Calculations on the etch step (*O)3SiF + HF(g) + HF(g) → (*O)2SiF2 + *OH + HF(g) (HF breaking the Si-O back bond, with a second HF as the proton's relay) on amorphous SiO2 (4.1 OH/nm²) (initial bond lengths at one Si site: Si–F 1.59 Å, Si–O 1.60, 1.62, 1.63 Å, cell area 1.45 nm²) with ωB97M-V//r²SCAN+rVV10 with a CCSD(T) cluster correction (remark: not checked against measurements; one patch of a glass that a learned potential made; one site of one small amorphous model; the reference surface relaxed to a lower form; the surface is metastable, as it has a lower form) yield a total binding energy of the two co-adsorbed molecules before reaction (negative if bound) of -1.05 eV, a reaction energy from the separated reactants to the separated products of -1.07 eV and a final-state energy before desorption, relative to the separated reactants of -1.44 eV.

Calculations on the etch step (*Ge)GeH(OH)2 + HF(g) + H2O(g) → *GeH + GeHF(OH)2(g) + H2O(g) (HF breaking the last Ge-Ge back bond, with H2O as the proton's relay) on (111) surface of germanium with every outermost atom terminated by a single hydrogen atom (in-plane cell area of 1.25 nm²) with HSE06-D3(BJ)//r²SCAN+rVV10 with a ωB97M-V cluster correction (remark: not checked against measurements) yield a total binding energy of the two coadsorbed reactants relative to the free molecules and surface (negative if bound) of -1.02 eV, a reaction energy from separated reactants to separated products of -0.05 eV, an adsorbed product complex energy with respect to the isolated reactants of -0.60 eV and a total desorption energy of the two gaseous products of 0.56 eV.

Calculations on the etch step (*N)Si(OH)3 + H2O(g) + H2O(g) → *NH + H2O(g) + Si(OH)4(g) (H2O breaking the last Si-N back bond, with a second H2O as the proton's relay; once the site has reacted with 2 H2O) on amorphous Si3N4 with 4.3 NH2 and 4.3 NH per nm² (at the Si that starts bonded to O at 1.63, O at 1.64, O at 1.64 and N at 1.71 Å, whose 1.71 Å bond breaks, 1.16 nm² cell) with HSE06-D3(BJ)//r²SCAN+rVV10 (remark: not checked against measurements; one patch of a glass that a learned potential made; one site of one small amorphous model; the surface is metastable, as it has a lower form) yield a total binding energy of the two coadsorbed reactants relative to the free molecules and surface (negative if bound) of -1.20 eV.